DFT results

crystal & system & functional & remark & result \\
\hline
isolated system of one neutral zirconium atom and one neutral xenon atom & for the lowest-energy unrestricted determinant found & scalar-relativistic CCSD(T) & unlike r2SCAN's & excess of α over β electrons at an interatomic distance of 1.6 Å 2; excess of α over β electrons at an interatomic distance of 2.2 Å 2; excess of α over β electrons at an interatomic distance of 2.4 Å 2; excess of α over β electrons at an interatomic distance of 2.6 Å 2; excess of α over β electrons at an interatomic distance of 2.8 Å 2; excess of α over β electrons at an interatomic distance of 3 Å 2 \\
an isolated pair of neutral Y and Cd atoms & lowest electronic state found, spin-unrestricted & scalar-relativistic PBE0 & unlike r2SCAN's & excess of α over β electrons at an interatomic distance of 0.8 Å 1 \\
isolated system of one neutral chromium atom and one neutral zinc atom & for the lowest-energy unrestricted determinant found & scalar-relativistic r²SCAN & - & excess of α over β electrons at an interatomic distance of 0.25 Å 2; excess of α over β electrons at an interatomic distance of 0.3 Å 2; excess of α over β electrons at an interatomic distance of 0.35 Å 2; excess of α over β electrons at an interatomic distance of 0.4 Å 2; excess of α over β electrons at an interatomic distance of 0.45 Å 2; excess of α over β electrons at an interatomic distance of 0.6 Å 2 \\
isolated system of one neutral bromine atom and one neutral silver atom & for the lowest-energy unrestricted determinant found & scalar-relativistic r²SCAN & spin-contaminated, so the true ground state's may differ & excess of α over β electrons at an interatomic distance of 0.4 Å 0.00; excess of α over β electrons at an interatomic distance of 0.7 Å 0.00 \\